Calculated properties

Ba₂ZrTaO₆ in Fm3̄m, (100) surface plane, outermost layer half a layer of Ba₂O₂, subsurface ZrTaO₄ / r2SCAN meta-GGA / Δz of surface O (positive away from the slab center) -0.08 angstrom / Δz of surface Ba (positive away from the slab center) -0.05 angstrom